Simulation summary

Within rev-vdW-DF2, an ordered monolayer of the phosphonic acid C12H27O3P (R-PO(OH)2 → RPO3* + H2, R = dodecyl) on (0001) face of bare cobalt (4.76 × 10¹⁴ molecules/cm², 1 per cell) (remark: not checked against measurements; uncertain by about 0.2 μB) is found to have a change in the ferromagnetic slab's spin magnetic moment on monolayer formation of 0.7 μB per molecule.
Within HSE06 on r2SCAN+rVV10 geometries, zinc blende Al0.75Sc0.25N with Mg on 6.25% of the cation sites and compensating vacancies on 2.08% of the N sites (stress-free, one quasi-random Al33Sc12Mg3N47 cell) (remark: not checked against measurements) is found to have an energy relative to the wurtzite phase of 129.0 meV per formula unit.
Within r2SCAN ΔSCF, B_Ga-V_N in wurtzite gallium(III) nitride (P6_3mc, hexagonal) (charge +3, atom: N with 1 B at 1.52 Å and 3 Ga at 2.03 to 2.06 Å, 1.5 Å from the defect) (remark: such values missed their lab check) is found to have a N 1s BE shift vs. pristine crystal of 1.57 eV, an initial-state N 1s binding-energy shift with respect to the pristine crystal of 1.53 eV and a core-hole screening component of the nitrogen 1s XPS chemical shift vs. the defect-free crystal of 0.04 eV.
Within rev-vdW-DF2, CH2N* on Al/Rh-terminated RhAl(110) is found to have a shortest adsorbate-to-substrate C–Rh bond distance of 2.28 Å, a shortest adsorbate-to-substrate N–Al bond distance of 1.87 Å, a shortest adsorbate-to-substrate N–Rh bond distance of 2.11 Å, a C–H bond length in the adsorbate of 1.10 Å and a C–N bond length in the adsorbate of 1.34 Å.
Within r2SCAN+rVV10, one H2 molecule in glassy Al2O3 (diffusion bottleneck of a single cell, in an Al5O5 ring, centered 1.83 Å from the closest atom of the guest-free glass, closest contact d(H–O) = 1.95 Å) (remark: a learned potential made the glass) is found to have a jump length across the barrier of 5.4 Å, a largest net host-atom displacement for the hop across the barrier of 0.2 Å, a single-hop migration barrier from the shallower site (coarser settings) of 1.43 eV and an E_TS − E(deeper site) for that single hop at coarser settings of 1.75 eV.
clean RuO2(110) with adsorbed O2 (molecularly adsorbed at 0.85 per nm²) was studied in r2SCAN+rVV10 (remark: this method missed its lab check; the slab's magnetism is unchecked; the slab's magnetism is probably much exaggerated), where its binding energy to the surface (negative if bound) equals -1.22 eV.
Within HISS, oxygen interstitial (O_i) in a-In-Ga-Zn-O with In:Ga:Zn = 1:4:1 (at a site where it rests at charge 0 as a peroxide ion, with O bonded to Ga at 1.91 Å, Zn at 1.94 Å, and O bonded to Ga at 1.86 Å, In at 2.26 Å) (remark: a learned potential made the glass; not checked against measurements, and a related check on crystals missed; a single hole may be bound too weakly; one site in one model; includes a lasting rearrangement of the glass) is found to have a (0/-) thermodynamic transition level below the conduction band edge of 1.00 eV and a (0/-) thermodynamic transition level above the valence band edge of 2.93 eV.
Within optB88-vdW//rev-vdW-DF2, AlH on Al-terminated Al3Ta(110) (remark: the same calculation in rev-vdW-DF2 missed its lab check) is found to have a formation energy relative to Al(s) and H2(g) of 0.37 eV.